Relaxed structures from a DFT study of these cases:
- atomic B on the Rh(110) surface; 1.6 B atoms/nm²
- subsurface interstitial B under the Rh(110) surface; 1.6 B atoms/nm²
- inward diffusion of B at the Rh(110) surface; 1.6 B atoms/nm²
- outward diffusion of B at the Rh(110) surface; 1.6 B atoms/nm²
- the transition state for diffusion of B into the Rh(110) surface; 1.6 B atoms/nm²

They can include metastable forms, forms that only their symmetry keeps from distorting, and reference structures, such as a clean host or a free molecule. Many lattices were held, and may come from another functional. Learned potentials proposed many of the starting structures, and made any amorphous part.

A slab (1 B and 48 Rh atoms), relaxed in rev-vdW-DF2 with the first 12 atoms held:
49
Lattice="8.0755 0 0 -2.6918 7.6136 0 0 0 22.9" pbc="T T F"
Rh 5.832 0.634 5.5
Rh 1.346 1.903 5.5
Rh 4.935 3.172 5.5
Rh 0.449 4.441 5.5
Rh 4.038 5.71 5.5
Rh -0.449 6.979 5.5
Rh 0 0 6.846
Rh 3.589 1.269 6.846
Rh -0.897 2.538 6.846
Rh 2.692 3.807 6.846
Rh -1.794 5.076 6.846
Rh 1.794 6.345 6.846
Rh 5.836 0.634 8.139
Rh 1.341 1.906 8.128
Rh 4.935 3.178 8.141
Rh 0.447 4.44 8.138
Rh 4.039 5.711 8.142
Rh -0.449 6.978 8.137
Rh 0.003 0.002 9.532
Rh 3.588 1.266 9.506
Rh 7.173 2.541 9.54
Rh 2.689 3.806 9.534
Rh 6.28 5.076 9.54
Rh 1.791 6.351 9.543
Rh 5.833 0.638 10.813
Rh 1.355 1.9 10.803
Rh 4.932 3.172 10.829
Rh 0.45 4.444 10.819
Rh 4.035 5.71 10.827
Rh -0.449 6.972 10.824
Rh 3.586 1.289 12.19
Rh 7.159 2.538 12.183
Rh 2.7 3.816 12.183
Rh 6.274 5.074 12.191
Rh 1.805 6.346 12.192
Rh -2.682 7.605 12.159
Rh 1.3 1.932 13.457
Rh 5.847 0.649 13.595
Rh 4.909 3.145 13.612
Rh 0.427 4.464 13.564
Rh 4.046 5.703 13.605
Rh -0.433 7.003 13.577
B 3.892 0.773 14.266
Rh 0.029 0.029 14.786
Rh -0.891 2.569 14.781
Rh 2.641 3.752 14.79
Rh -1.797 5.082 14.79
Rh 1.801 6.316 14.808
Rh 2.514 1.287 15.558

A slab (1 B and 48 Rh atoms), relaxed in rev-vdW-DF2 with the first 12 atoms held:
49
Lattice="8.0755 0 0 -2.6918 7.6136 0 0 0 22.9" pbc="T T F"
Rh 5.832 0.634 5.5
Rh 1.346 1.903 5.5
Rh 4.935 3.172 5.5
Rh 0.449 4.441 5.5
Rh 4.038 5.71 5.5
Rh -0.449 6.979 5.5
Rh 0 0 6.846
Rh 3.589 1.269 6.846
Rh -0.897 2.538 6.846
Rh 2.692 3.807 6.846
Rh -1.794 5.076 6.846
Rh 1.794 6.345 6.846
Rh 5.833 0.633 8.133
Rh 1.348 1.901 8.132
Rh 4.933 3.171 8.129
Rh 0.451 4.443 8.129
Rh 4.036 5.713 8.132
Rh -0.449 6.981 8.133
Rh 0 0 9.533
Rh 3.589 1.267 9.531
Rh -0.897 2.542 9.524
Rh 2.692 3.807 9.532
Rh 6.28 5.072 9.523
Rh 1.794 6.347 9.531
Rh 5.826 0.634 10.819
Rh 1.347 1.904 10.814
Rh 4.923 3.168 10.802
Rh 0.46 4.445 10.802
Rh 4.036 5.71 10.814
Rh -0.442 6.98 10.819
Rh -0.875 2.481 12.14
Rh 6.259 5.133 12.14
Rh 0 0 12.177
Rh 3.577 1.256 12.181
Rh 2.692 3.807 12.171
Rh 1.806 6.358 12.181
Rh 5.827 0.635 13.583
Rh 1.362 1.908 13.586
Rh 4.823 3.128 13.581
Rh 0.562 4.486 13.581
Rh 4.021 5.706 13.585
Rh -0.444 6.978 13.584
B -1.345 3.808 13.682
Rh 0 0 14.746
Rh 3.587 1.236 14.804
Rh 2.692 3.807 14.82
Rh 1.797 6.378 14.804
Rh -0.842 2.402 15
Rh 6.222 5.211 15.001

A slab (1 B and 48 Rh atoms), relaxed in rev-vdW-DF2 with the first 12 atoms held:
49
Lattice="8.0755 0 0 -2.6918 7.6136 0 0 0 22.9" pbc="T T F"
Rh 5.832 0.634 5.5
Rh 1.346 1.903 5.5
Rh 4.935 3.172 5.5
Rh 0.449 4.441 5.5
Rh 4.038 5.71 5.5
Rh -0.449 6.979 5.5
Rh 0 0 6.846
Rh 3.589 1.269 6.846
Rh -0.897 2.538 6.846
Rh 2.692 3.807 6.846
Rh -1.794 5.076 6.846
Rh 1.794 6.345 6.846
Rh 5.837 0.635 8.136
Rh 1.342 1.905 8.143
Rh 4.936 3.178 8.128
Rh 0.448 4.441 8.142
Rh 4.037 5.711 8.136
Rh -0.451 6.979 8.137
Rh 0 0.004 9.544
Rh 3.594 1.274 9.503
Rh 7.178 2.537 9.535
Rh 2.695 3.806 9.539
Rh -1.795 5.078 9.531
Rh 1.79 6.351 9.542
Rh 5.829 0.632 10.818
Rh 1.355 1.9 10.825
Rh 4.939 3.16 10.809
Rh 0.449 4.446 10.826
Rh 4.033 5.712 10.818
Rh -0.457 6.981 10.815
Rh 0.006 0.005 12.189
Rh 3.578 1.285 12.189
Rh -0.882 2.539 12.178
Rh 2.676 3.807 12.186
Rh 6.278 5.071 12.165
Rh 1.789 6.341 12.19
Rh 4.948 3.225 13.465
Rh 5.802 0.646 13.565
Rh 1.367 1.899 13.618
Rh 0.453 4.421 13.602
Rh 4.046 5.736 13.563
Rh -0.462 6.988 13.591
B 3.674 0.692 14.267
Rh 8.054 0.013 14.783
Rh 7.133 2.542 14.792
Rh 2.765 3.789 14.79
Rh -1.798 5.088 14.782
Rh 1.81 6.319 14.807
Rh 4.419 1.955 15.564

A slab (1 B and 48 Rh atoms), relaxed in rev-vdW-DF2 with the first 12 atoms held:
49
Lattice="8.0755 0 0 -2.6918 7.6136 0 0 0 22.9" pbc="T T F"
Rh 5.832 0.634 5.5
Rh 1.346 1.903 5.5
Rh 4.935 3.172 5.5
Rh 0.449 4.441 5.5
Rh 4.038 5.71 5.5
Rh -0.449 6.979 5.5
Rh 0 0 6.846
Rh 3.589 1.269 6.846
Rh -0.897 2.538 6.846
Rh 2.692 3.807 6.846
Rh -1.794 5.076 6.846
Rh 1.794 6.345 6.846
Rh 5.832 0.635 8.138
Rh 1.344 1.9 8.132
Rh 4.934 3.178 8.126
Rh 0.449 4.441 8.131
Rh 4.039 5.705 8.126
Rh -0.447 6.983 8.132
Rh 0.005 0 9.541
Rh 3.584 1.269 9.541
Rh -0.894 2.538 9.54
Rh 2.681 3.8 9.521
Rh -1.783 5.082 9.521
Rh 1.791 6.345 9.54
Rh 5.832 0.635 10.84
Rh 1.341 1.89 10.814
Rh 4.955 3.118 10.789
Rh 0.449 4.441 10.798
Rh 4.017 5.764 10.789
Rh -0.444 6.992 10.814
Rh 8.064 0.008 12.213
Rh 3.6 1.261 12.213
Rh -0.893 2.526 12.21
Rh 2.579 3.766 12.201
Rh -1.682 5.117 12.201
Rh 1.791 6.356 12.21
B 4.486 4.441 12.34
Rh 5.832 0.634 13.615
Rh 1.351 1.893 13.564
Rh 0.449 4.441 13.578
Rh -0.454 6.99 13.564
Rh 4.955 3.114 13.848
Rh 4.018 5.769 13.848
Rh 0.059 0.035 14.831
Rh 3.53 1.234 14.831
Rh -0.826 2.551 14.823
Rh 1.723 6.332 14.823
Rh 2.627 3.784 14.854
Rh -1.73 5.099 14.854

A slab (1 B and 48 Rh atoms), relaxed in rev-vdW-DF2 with the first 12 atoms held:
49
Lattice="8.0755 0 0 -2.6918 7.6136 0 0 0 22.9" pbc="T T F"
Rh 5.832 0.634 5.5
Rh 1.346 1.903 5.5
Rh 4.935 3.172 5.5
Rh 0.449 4.441 5.5
Rh 4.038 5.71 5.5
Rh -0.449 6.979 5.5
Rh 0 0 6.846
Rh 3.589 1.269 6.846
Rh -0.897 2.538 6.846
Rh 2.692 3.807 6.846
Rh -1.794 5.076 6.846
Rh 1.794 6.345 6.846
Rh 5.83 0.63 8.13
Rh 1.349 1.902 8.141
Rh 4.927 3.174 8.133
Rh 0.45 4.444 8.141
Rh 4.037 5.709 8.138
Rh -0.449 6.98 8.143
Rh 8.073 0.003 9.544
Rh 3.59 1.27 9.532
Rh 7.175 2.536 9.498
Rh 2.687 3.806 9.545
Rh -1.794 5.072 9.543
Rh 1.793 6.344 9.536
Rh 5.84 0.643 10.81
Rh 1.344 1.908 10.821
Rh 4.942 3.172 10.815
Rh 0.455 4.443 10.826
Rh 4.037 5.71 10.818
Rh -0.45 6.976 10.83
Rh 3.591 1.262 12.158
Rh 7.175 2.538 12.187
Rh 2.688 3.801 12.196
Rh -1.795 5.081 12.194
Rh 1.801 6.361 12.178
Rh -2.685 7.611 12.195
Rh 5.827 0.62 13.517
Rh 4.931 3.174 13.519
Rh 1.325 1.899 13.613
Rh 0.426 4.437 13.608
Rh 4.021 5.708 13.56
Rh -0.462 6.98 13.604
B -0.512 2.689 14.284
Rh 8.009 0.003 14.81
Rh 3.604 1.278 14.768
Rh 2.711 3.819 14.793
Rh 6.23 5.041 14.806
Rh 1.792 6.342 14.786
Rh 6.22 2.167 15.56

A slab (1 B and 48 Rh atoms), relaxed in rev-vdW-DF2 with the first 12 atoms held:
49
Lattice="8.0755 0 0 -2.6918 7.6136 0 0 0 22.9" pbc="T T F"
Rh 5.832 0.634 5.5
Rh 1.346 1.903 5.5
Rh 4.935 3.172 5.5
Rh 0.449 4.441 5.5
Rh 4.038 5.71 5.5
Rh -0.449 6.979 5.5
Rh 0 0 6.846
Rh 3.589 1.269 6.846
Rh -0.897 2.538 6.846
Rh 2.692 3.807 6.846
Rh -1.794 5.076 6.846
Rh 1.794 6.345 6.846
Rh 5.833 0.633 8.136
Rh 1.348 1.904 8.132
Rh 4.935 3.172 8.138
Rh 0.446 4.441 8.132
Rh 4.037 5.711 8.136
Rh -0.449 6.979 8.138
Rh 3.59 1.269 9.538
Rh -0.897 2.541 9.534
Rh 2.691 3.804 9.534
Rh 6.28 5.075 9.538
Rh 1.792 6.347 9.532
Rh -2.689 7.612 9.532
Rh 5.834 0.632 10.81
Rh 1.34 1.907 10.811
Rh 4.935 3.172 10.813
Rh 0.456 4.438 10.811
Rh 4.036 5.713 10.81
Rh -0.448 6.979 10.815
Rh 0.006 0.009 12.175
Rh 3.587 1.272 12.182
Rh 7.177 2.533 12.185
Rh 2.694 3.812 12.185
Rh -1.792 5.072 12.182
Rh 1.79 6.336 12.176
Rh 5.836 0.628 13.539
Rh 1.366 1.854 13.529
Rh 4.935 3.173 13.523
Rh 0.429 4.49 13.529
Rh 4.035 5.716 13.539
Rh -0.448 6.979 13.617
Rh 3.638 1.263 14.777
Rh 6.232 5.081 14.777
Rh 1.82 6.377 14.776
Rh 5.358 7.582 14.776
Rh 7.111 2.516 14.858
Rh 2.759 3.829 14.858
B 0.897 3.172 15.11

A slab (1 B and 48 Rh atoms), relaxed in rev-vdW-DF2 with the first 12 atoms held:
49
Lattice="8.0755 0 0 -2.6918 7.6136 0 0 0 22.9" pbc="T T F"
Rh 5.832 0.634 5.5
Rh 1.346 1.903 5.5
Rh 4.935 3.172 5.5
Rh 0.449 4.441 5.5
Rh 4.038 5.71 5.5
Rh -0.449 6.979 5.5
Rh 0 0 6.846
Rh 3.589 1.269 6.846
Rh -0.897 2.538 6.846
Rh 2.692 3.807 6.846
Rh -1.794 5.076 6.846
Rh 1.794 6.345 6.846
Rh 5.844 0.639 8.128
Rh 1.333 1.904 8.143
Rh 4.945 3.18 8.144
Rh 0.439 4.434 8.144
Rh 4.051 5.71 8.144
Rh -0.461 6.974 8.128
Rh 0 0 9.539
Rh 3.561 1.345 9.466
Rh -0.899 2.55 9.546
Rh 6.283 5.063 9.546
Rh 1.822 6.269 9.465
Rh 2.692 3.807 9.572
Rh 1.325 1.912 10.849
Rh 4.058 5.703 10.849
B 4.039 0 10.905
Rh 5.945 0.677 10.869
Rh 4.942 3.189 10.852
Rh 0.442 4.425 10.852
Rh -0.561 6.938 10.87
Rh -0.895 2.549 12.246
Rh 2.692 3.807 12.222
Rh 6.278 5.065 12.246
Rh 0 0 12.252
Rh 3.557 1.354 12.338
Rh 1.827 6.26 12.338
Rh 1.33 1.904 13.635
Rh 4.948 3.182 13.631
Rh 0.435 4.432 13.631
Rh 4.054 5.71 13.636
Rh 5.837 0.637 13.662
Rh -0.453 6.977 13.663
Rh 0 0 14.838
Rh 7.175 2.539 14.846
Rh 2.692 3.808 14.825
Rh -1.792 5.075 14.846
Rh 3.586 1.274 14.875
Rh 1.798 6.341 14.876
